DFT results

r2SCAN+rVV10 gives Co(0001) on MgWO4(010) (wolframite structure) (remark: this method failed a lab check: a work of adhesion's change between two substrates) a work of separation W_sep of 0.800 J/m², a work of adhesion (capped at twice the metal surface energy) of 0.804 J/m² and a Young contact angle θY of 133 deg.

r2SCAN+rVV10 predicts that a Ca(100)/CaGa2As2(10-14) stack (remark: this method failed a lab check: work of separation) has a work of separation W_sep of 1.38 J/m².

r2SCAN+rVV10 predicts that I-42d MgGeP2(110) on P-4m2 HgCdTe2(001) [zincblende (100)] has a work of separation W_sep of 0.389 J/m², a d_min (film–substrate) of 2.48 angstrom and an interface dipole Δ of 0.143 eV.

r2SCAN+rVV10 predicts that a ZnP2(001)/TaON(100) stack has a work of separation W_sep of 1.10 J/m², a d_min (film–substrate) of 2.00 angstrom and an interface dipole Δ of -0.583 eV.

r2SCAN+rVV10 predicts that a ZrC(100)/Bi12GeO20(100) stack (remark: this method failed a lab check: work of separation) has a work of separation W_sep of 1.09 J/m².

r2SCAN+rVV10 gives a Li(110)/Nb2C(201) stack, lattice match 4 a work of separation W_sep of 2.19 J/m², a d_min (film–substrate) of 2.07 angstrom and a contact potential difference of -0.681 eV.

r2SCAN+rVV10 gives P63/mmc Ti2AlN(0001) on Fm-3m Al(111) a work of separation W_sep of 3.95 J/m², a d_min (film–substrate) of 2.59 angstrom and a contact potential difference of 0.751 eV.

r2SCAN+rVV10 gives a SiGe(110)/PbClF(001) stack a work of separation W_sep of 0.348 J/m², a d_min (film–substrate) of 2.28 angstrom and an interface dipole Δ of 0.0460 eV.